Calculated properties

[MACE-MPA-0 (machine-learned potential)] trigonal MgPt2Si2Y (11-20) surface (No. 164), 8.4 Å film: surface formation energy = 1.3 J m-2
[PBEsol] tetragonal Cu3O6Sr2Y (101) surface (No. 123), 3.6 Å film: surface formation energy = 0.9 J m-2
[LDA] Cr4InAlC2 (P-6m2), (11-20) surface, 4.3 Å film (remark: doubtful: it includes the strain energy of another functional's geometry): surface formation energy = 2.7 J m-2
[r2SCAN] orthorhombic Br3FeTl (001) surface (No. 62), 7.5 Å film: surface formation energy = 0.1 J m-2